DFT results

Formula & Space group & Theory & K$_0$ [GPa] & experiment \\
\hline
MgScCu$_2$ & #225 & PET-OMat-S (machine-learned potential) & 79 & - \\
InGa$_4$P$_4$As & #160 & PET-OMat-S+D3(BJ) (machine-learned potential) & 74 & - \\
SrAc2S2H4 & I4/mmm & GGA-PBEsol & 62 & - \\
TiTaMo$_2$ & #63 & GGA-PBEsol & 214 & - \\
La2O3 & R-3c & r²SCAN & 107 & La2O3 (A-type hexagonal, P-3m1): bulk modulus 113 GPa \\
Cu$_2$I$_4$BrCl & #6 & SevenNet-l3i5 (machine-learned potential) & 14 & - \\
ScRu$_2$Bi & #225 & GGA-PBEsol & 177 & - \\
PtIn$_5$ & #140 & PET-MAD-S 1.6 (machine-learned potential) & 64 & - \\
FePtPdNi & #160 & EAM (force field) & 183 & - \\
Co2ZrSi2 & I4/mmm & HSE & 206 & - \\
Sn$_2$PtSe$_6$ & #162 & vdW-DF2 & 26 & - \\
ScZr$_5$N$_6$ & #12 & SevenNet-l3i5 (machine-learned potential) & 236 & - \\